First-principles data

With r²SCAN, we obtain for the crystalline Nb₃W/a-ZrO₂ interface, with 2 O/nm² at the interface (remark: a learned potential made the glass) a work function of the parted electrode of 4.662 eV and a unrelaxed work of separation of 3.187 J/m². With r²SCAN, we obtain for crystalline AuNb on amorphous Al2O3 with 4.5 O/nm² between them (remark: a learned potential made the glass) a work function of the parted electrode of 4.986 eV and a unrelaxed work of separation of 2.462 J/m². Calculations on the largely disordered CuNb/a-HfSiO₄ interface, with 7 O/nm² at the interface with r²SCAN (remark: a learned potential made the glass) yield a work function of the parted electrode of 4.694 eV. With r²SCAN, we obtain for Lu3Mo on amorphous Al2O3 (remark: a learned potential made the glass) a work function of the parted electrode of 2.968 eV and a unrelaxed work of separation of 3.460 J/m². With r²SCAN, we obtain for the largely disordered Zn₃Ir/a-ZrO₂ interface, with 7 O/nm² at the interface (remark: a learned potential made the glass) a work function of the parted electrode of 5.039 eV. With r²SCAN, we obtain for the crystalline Ti₃Tl/a-Al₂O₃ interface, with 2 O/nm² at the interface (remark: a learned potential made the glass) a work function of the parted electrode of 3.913 eV and a unrelaxed work of separation of 2.988 J/m². With r²SCAN, we obtain for the crystalline TiAlC₂/a-HfO₂ interface, with 2 O/nm² at the interface (remark: a learned potential made the glass) a work function of the parted electrode of 4.523 eV and a unrelaxed work of separation of 3.326 J/m². With r²SCAN, we obtain for the MnNi/a-Al₂O₃ interface (remark: a learned potential made the glass) a work function of the parted electrode of 4.440 eV and a unrelaxed work of separation of 1.594 J/m². With r²SCAN, we obtain for the crystalline Zr₃WC₄/a-HfO₂ interface, with 2 O/nm² at the interface (remark: a learned potential made the glass) a work function of the parted electrode of 5.171 eV and a unrelaxed work of separation of 3.355 J/m². Calculations on the crystalline MoNi/a-HfO₂ interface, with 4.5 O/nm² at the interface with r²SCAN (remark: a learned potential made the glass) yield a work function of the parted electrode of 5.203 eV and a unrelaxed work of separation of 2.833 J/m². Calculations on the Zr₃Mg/a-Al₂O₃ interface with r²SCAN (remark: a learned potential made the glass) yield a work function of the parted electrode of 3.388 eV and a unrelaxed work of separation of 2.769 J/m². Calculations on the crystalline Ru₃Rh/a-ZrO₂ interface, with 2 O/nm² at the interface with r²SCAN (remark: a learned potential made the glass) yield a work function of the parted electrode of 5.429 eV and a unrelaxed work of separation of 1.578 J/m².